CoZrSi<sub>2</sub> (space group Immm), Hf<sub>Zr</sub> defect (14-fold site), sublattice concentration 1/8 by GGA-PBEsol (remark: doubtful: it relaxed to a cell whose proportions differ from the given one's by over 8%) => energy of substitution 0.3 eV
Ni<sub>3</sub>W<sub>4</sub> (space group P1), Mo<sub>W</sub> defect (site 2 of 4), sublattice concentration 1/16 by WC (remark: doubtful: it includes the strain energy of another functional's geometry) => energy of substitution -0.2 eV
Fe<sub>3</sub>MnSe<sub>4</sub> (space group P-42m), As<sub>Se</sub> defect, sublattice concentration 1/16 by PET-OMat-S (machine-learned potential) (remark: doubtful) => energy of substitution 0.6 eV
Cs2RbAlCl6 (space group Fm-3m), Sr substituting for Rb, 1 in 4 by SevenNet-0 (machine-learned potential) => energy of substitution -2.1 eV
Al<sub>5</sub>Ag<sub>2</sub>Ni (space group R3m), Zn<sub>Ag</sub> defect (next to 6 Ag and 6 Al), sublattice concentration 1/8 by r2SCAN+SOC (remark: doubtful: it includes the strain energy of another functional's geometry) => energy of substitution 0.1 eV
Nb<sub>4</sub>N<sub>5</sub> (space group I4/m), C<sub>N</sub> defect (5-fold site), sublattice concentration 1/20 by MS-B86bl (remark: doubtful: it includes the strain energy of another functional's geometry) => energy of substitution 1.3 eV
Ga<sub>4</sub>In<sub>3</sub>P<sub>5</sub>As<sub>2</sub> (space group R3m), Zn<sub>Ga</sub> defect (site 3 of 4), sublattice concentration 1/12 by r²SCAN (remark: doubtful) => energy of substitution 0.6 eV
CoSi<sub>4</sub> (space group I4/mmm), Ni<sub>Co</sub> defect, sublattice concentration 1/5 by r2SCAN+rVV10 => energy of substitution 0.6 eV
NbLa<sub>2</sub>O<sub>5</sub> (space group I4/m), Ta<sub>Nb</sub> defect, sublattice concentration 1/4 by r²SCAN => energy of substitution -0.5 eV
Ag3CuAl2 (space group P3m1), Ga substituting for Al (site 2 of 2), 1 in 8 by PET-OMat-S (machine-learned potential) => energy of substitution 0.1 eV
Ru2B3 (space group P63/mmc), Al substituting for B (6-fold site), 1 in 24 by r²SCAN => energy of substitution 1.5 eV
ZrSSe (space group P3m1), Cl<sub>Se</sub> defect (site 5 of 5), sublattice concentration 1/15 by PET-OMat-S+D3(BJ) (machine-learned potential) => energy of substitution -1.1 eV
BaRh2P2 (space group I4/mmm), Ir substituting for Rh, 1 in 10 by r²SCAN => energy of substitution 0.2 eV
Na<sub>2</sub>KBO<sub>3</sub> (space group Pmmn), Ag<sub>Na</sub> defect, sublattice concentration 1/8 by HSE (remark: doubtful: it includes the strain energy of another functional's geometry) => energy of substitution 2.8 eV
Ta2Pt3S2Se8 (space group P-1), Bi substituting for Ta, 1 in 4 by SevenNet-0 (machine-learned potential) (remark: doubtful: it includes the strain energy of another functional's geometry) => energy of substitution 1.5 eV
Mg2Rh5GaB2 (space group P4/mbm), Cd substituting for Ga, 1 in 4 by r²SCAN => energy of substitution 1.8 eV
Ag<sub>3</sub>NaK<sub>2</sub>C<sub>6</sub>N<sub>6</sub> (space group P-31m), B<sub>C</sub> defect, sublattice concentration 1/12 by MACE-MPA-0+D3(BJ) (machine-learned potential) => energy of substitution 1.1 eV
Nb<sub>2</sub>O<sub>2</sub>F<sub>3</sub> (space group C2/c), Cl<sub>O</sub> defect, sublattice concentration 1/8 by r2SCAN+D3(BJ) (remark: doubtful: it includes the strain energy of another functional's geometry) => energy of substitution 3.7 eV
Cr<sub>3</sub>C<sub>2</sub> (space group Cmcm), In<sub>Cr</sub> defect (site 1 of 2), sublattice concentration 1/18 by HSE => energy of substitution 3.7 eV
AlCo<sub>2</sub>Si<sub>2</sub> (space group P-3m1), Pd<sub>Al</sub> defect, sublattice concentration 1/6 by HSE (remark: doubtful) => energy of substitution 2.1 eV
TaZrHfSe<sub>6</sub> (space group P3m1), Te<sub>Se</sub> defect (site 2 of 6), sublattice concentration 1/24 by HSE06+D3(BJ) (remark: doubtful: it includes the strain energy of another functional's geometry) => energy of substitution 1.0 eV
Ga<sub>3</sub>In<sub>3</sub>S<sub>2</sub>Te<sub>4</sub> (space group Cm), Pb<sub>Ga</sub> defect (site 2 of 3), sublattice concentration 1/9 by OFR2 (remark: doubtful: it includes the strain energy of another functional's geometry) => energy of substitution 0.7 eV
Hg<sub>3</sub>CdSe<sub>4</sub> (space group I-42m), I<sub>Se</sub> defect, sublattice concentration 1/16 by LDA (remark: doubtful: it includes the strain energy of another functional's geometry) => energy of substitution -0.1 eV
K<sub>4</sub>Cu<sub>2</sub>SbBi (space group Amm2), Se<sub>Sb</sub> defect, sublattice concentration 1/4 by r2SCAN+rVV10 (remark: doubtful: it includes the strain energy of another functional's geometry) => energy of substitution -0.5 eV
TiSi<sub>2</sub>C<sub>3</sub> (space group Imm2), Ga<sub>Si</sub> defect, sublattice concentration 1/10 by r²SCAN => energy of substitution 2.5 eV
ZnSrF<sub>5</sub> (space group C2/c), K<sub>Sr</sub> defect, sublattice concentration 1/4 by PET-OMat-S (machine-learned potential) => energy of substitution 6.4 eV
GeTiTe<sub>3</sub>, I<sub>Te</sub> defect in a sheet, sublattice concentration 1/24 by MACE-MPA-0 (machine-learned potential) => energy of substitution 0.0 eV
HgMg<sub>3</sub>Se<sub>4</sub> (space group P-43m), Sb<sub>Se</sub> defect, sublattice concentration 1/16 by MACE-MPA-0 (machine-learned potential) => energy of substitution 2.3 eV
Li4Sr3Ge2N6 (space group C2/m), P substituting for N (5-fold site), 1 in 18 by r²SCAN => energy of substitution 0.4 eV
Mg2GeSiN4 (space group Pmn21), Fe substituting for Si, 1 in 4 by BEEF-vdW => energy of substitution 4.5 eV
Pt<sub>3</sub>VS<sub>8</sub> (space group P-3m1), Bi<sub>Pt</sub> defect (site 1 of 2), sublattice concentration 1/9 by r2SCAN+rVV10 (remark: doubtful: it includes the strain energy of another functional's geometry) => energy of substitution 1.6 eV
Sn<sub>6</sub>Au<sub>2</sub>NiPd<sub>6</sub> (space group P3m1), In<sub>Sn</sub> defect (site 4 of 6), sublattice concentration 1/18 by HSE => energy of substitution -0.2 eV